With MACE-MPA-0 (machine-learned potential), we obtain for NiPtPd₈Bi₂ in C2/m a mean atomic volume of 17 Å³/atom.
With LDA, we obtain for Ba₂SiO₄ in Fddd a ΔEf of -3.3 eV atom⁻¹. In experiments on Ba2SiO4 (orthorhombic, Pnma), the formation enthalpy is -2272.3 kJ/mol (298 K).
Calculations on La₂InCuSi₂ in P6̄m2 with r2SCAN yield a ΔEf of -0.6 eV atom⁻¹.
Calculations on Ba2Rh4Ga2AsP in Amm2 with r2SCAN+D3(BJ)-ATM+SOC yield a mean atomic volume of 21 Å³/atom.
With MS-B86bl, we obtain for Sn₂Si₃C₃ in Pm (at the lattice parameters of Ge₂Si₃C₃) a DOS near EF (about ±0.2 eV) of 0.200 states/eV per atom.
Calculations on Li₄GaBr₅ in I4/m with HSE06 yield a mean atomic volume of 23 Å³/atom.
With mBEEF, we obtain for LaSe₂ in Pma2 a mean atomic volume of 26 Å³/atom.
With PET-OMat-S (machine-learned potential), we obtain for Co₇Al₂ in P3̄m1 a ΔEf of -0.2 eV atom⁻¹.
With HSE06, we obtain for TiNi₂ in Cmcm a softest optical mode frequency at q = 0 (negative if unstable) of 60.49 cm⁻¹.
With r2SCAN, we obtain for Al3PAs2 in P3m1 (+1% uniaxial strain along [1-100]) an energy difference ΔE with respect to the unstrained lattice of 0.851 meV/atom and a σ_uniaxial (tensile > 0) of 1.245 GPa.
Calculations on BaAg₂Sn₃ in P6/mmm with r2SCAN yield a mean atomic volume of 27 Å³/atom.
Calculations on VSeCl in C2/m with rVV10 (remark: doubtful) yield a lattice parameter along the a axis of 13.03 angstrom and an angle β between the conventional lattice vectors a and c of 105.9 deg.
With PBEsol, we obtain for NaLi₂Ta₃O₆ in Cm a bulk modulus B0 of 163 GPa.
Calculations on Rh₃Pd₂PtO₆ in C2/m with PBEsol yield a mean atomic volume of 12 Å³/atom.
With PET-MAD-S 1.6 (machine-learned potential), we obtain for CdZnS2 in P63mc a ΔEf of -0.9 eV atom⁻¹.
With r2SCAN, we obtain for LiInSSe in I212121 (remark: without LO-TO splitting) a maximum zone-center phonon frequency (no LO-TO splitting) of 356 cm⁻¹.